Within optB88-vdW, ZrMoN [P4/nmm] is found to have a wavenumber of the lowest-lying optical phonon at the Brillouin zone centre (negative if imaginary) of 127.8 cm⁻¹.

Within HSE06, YTi2InC [P4/mmm] is found to have a wavenumber of the lowest-lying optical phonon at the Brillouin zone centre (negative if imaginary) of 80.62 cm⁻¹.

NbScO₄ [Cmc2₁, no. 36] (+2.4% biaxial strain in (001), no Poisson relaxation) was studied in r2SCAN, where its wavenumber of the lowest-lying optical phonon at the Brillouin zone centre (negative if imaginary) equals 38.31 cm⁻¹.

Within HSE06, chalcopyrite CdGeP₂ (under biaxial strain of -1% in the (001) plane) is found to have a wavenumber of the lowest-lying optical phonon at the Brillouin zone centre (negative if imaginary) of 66.30 cm⁻¹.

Within PBEsol, HfAg₂Cl₂Br₄ [C2/m, no. 12] is found to have a wavenumber of the lowest-lying optical phonon at the Brillouin zone centre (negative if imaginary) of 27.79 cm⁻¹, an average high-frequency dielectric constant of 4.566 and a n_avg (long-wavelength limit, mean over directions) of 2.137.

ZnLaSi [P6̄m2, no. 187] was studied in HSE06, where its wavenumber of the lowest-lying optical phonon at the Brillouin zone centre (negative if imaginary) equals 117.5 cm⁻¹.

Within PBEsol, VMo2AlN4 [P3m1] is found to have a wavenumber of the lowest-lying optical phonon at the Brillouin zone centre (negative if imaginary) of 82.00 cm⁻¹.

Within rVV10, IrCrTe [Cmcm, no. 63] (shear strain of +2.4% between the [010] and [001] directions) is found to have a wavenumber of the lowest-lying optical phonon at the Brillouin zone centre (negative if imaginary) of 71.37 cm⁻¹.

Within HSE12, TiYB₄ [P6/mmm, no. 191] is found to have a wavenumber of the lowest-lying optical phonon at the Brillouin zone centre (negative if imaginary) of 230.5 cm⁻¹.

In2AlBAs4 [Amm2] (+2.25% biaxial strain in the (001) plane, other dimensions held) was studied in N12, where its wavenumber of the lowest-lying optical phonon at the Brillouin zone centre (negative if imaginary) equals 49.38 cm⁻¹.

NbPtSi2 [P4/nmm] was studied in r2SCAN, where its wavenumber of the lowest-lying optical phonon at the Brillouin zone centre (negative if imaginary) equals 68.66 cm⁻¹.

Within SevenNet-0 (machine-learned potential), NiAg2In4 [R-3m] is found to have a wavenumber of the lowest-lying optical phonon at the Brillouin zone centre (negative if imaginary) of 53.83 cm⁻¹.